B3LYP-D3(BJ) saddle energies with OrbMol vibrations in Eyring rates gives HF with O=C(O)C(F)(F)C(F)F as an additive (temperature 300 °C, pressure 15000 Pa) (remark: the pressure is the additive's, beside 1,000 Pa of HF) a helper's share of the nitride's rate of 0.88, a log10 of the nitride's etch rate in nm/min of -1.47 and a log10 of the selectivity for nitride of 3.26.
PBE predicts that ThCr2Si2-type Ru2BaAs2 (I4/mmm) has an energy of formation of -0.69 eV/atom.
VASP (RPBE) predicts that rhodium (111) held at 100 °C has a d-band centre of -1.76 eV, a lowest exchange energy with the second layer of 0.00 eV, a C-O stretch of atop CO of 2037 cm⁻¹, a desorption temperature of 450 K and a CO coverage of 0.71 ML.
PBEsol gives SnCuSc (Pnma) an energy of formation of -0.54 eV/atom.